Simulation summary

Task: estimate the GGA-PBE result for ZrNb3B5 (Cmcm).
Answer: energy of formation -0.86 eV per atom

Task: estimate the r²SCAN+U result for Na$_{2}$Ni$_{2}$TiO$_{5}$ (Cm).
Answer: energy of formation -2.02 eV per atom

Q: What does GGA-PBE give for Cs$_{3}$SbF$_{6}$ (Fm$\bar{3}$m)?
A: The energy of formation is -2.57 eV per atom.

Task: estimate the r²SCAN result for UTi4N5 (R-3m).
Answer: energy of formation -1.83 eV per atom

Q: What does GGA-PBE give for Rb$_{2}$Na$_{2}$HgBi$_{2}$ (R$\bar{3}$m)?
A: The energy of formation is -0.32 eV per atom.

Task: estimate the r²SCAN result for PtCrO$_{4}$ (P2/m).
Answer: energy of formation -1.38 eV per atom

Task: estimate the r²SCAN result for Zr$_{5}$Ga$_{4}$ (P6$_{3}$/mcm).
Answer: energy of formation -0.61 eV per atom

Q: What does HSE06+D3 give for KNbSe$_{2}$ (P6$_{3}$/mmc)?
A: The energy of formation is -1.23 eV per atom.

Task: estimate the r²SCAN result for ZrMoP (P$\bar{6}$2m).
Answer: energy of formation -1.07 eV per atom

Q: What does r²SCAN+U+rVV10 give for Ba$_{2}$MnNbO$_{6}$ (I4/mmm)?
A: The energy of formation is -3.03 eV per atom.

Q: What does r²SCAN give for BaS$_{2}$O$_{7}$ (barium pyrosulfate) (C2)?
A: The energy of formation is -1.92 eV per atom.

Task: estimate the GGA-PBE result for Ba$_{2}$MnTaO$_{6}$ (I4/mmm).
Answer: energy of formation -2.68 eV per atom

Q: What does r²SCAN give for Ta$_{4}$CoAs (I422)?
A: The energy of formation is -0.38 eV per atom.

Q: What does GGA-PBE give for LaMgTl (P6$_{3}$mc)?
A: The energy of formation is -0.35 eV per atom.

Task: estimate the GGA-PBE result for Tm3Mg4Ag2 (P-62m).
Answer: energy of formation -0.17 eV per atom

Q: What does r²SCAN+rVV10 give for NaBeAs (P$\bar{6}$m2)?
A: The energy of formation is -0.50 eV per atom.